Calculated properties

According to DD-r2SCAN, the Sc–Sc complex (Sc_Hf–Sc_Hf) in ferroelectric orthorhombic HfO2 (lowest-energy configuration for each charge state) (remark: not checked against measurements) has a V_rel (q = 0) of 3.6 Å^3, a formation energy sensitivity to equibiaxial tensile strain in the (001) plane for the defect with charge 0, ∂E_form/∂ε of 6 meV/% and a strain coefficient of the formation energy for uniaxial stress along [100], tension positive, charge state q = 0 of 55 meV/%.